According to PBEsol+SOC, CoMn3Ni4 [P4/mmm] (remark: not the ground state) has a density of states within about 0.2 eV of the Fermi level of 1.370 states/eV per atom, a largest spin moment on one atom of 1.740 μB and a largest orbital moment on one atom, in size of 0.080 μB.
According to HISS, Cu1 Sn1 Zr1 [P6₃mc] has a density of states within about 0.2 eV of the Fermi level of 0.308 states/eV per atom.
At the r²SCAN+SOC level, Bi1 Se1 Zr1 [Immm] shows a density of states within about 0.2 eV of the Fermi level of 0.194 states/eV per atom.
At the PBEsol level, Be2 Bi1 Sb3 Sn2 [C2] shows a density of states within about 0.2 eV of the Fermi level of 0.037 states/eV per atom.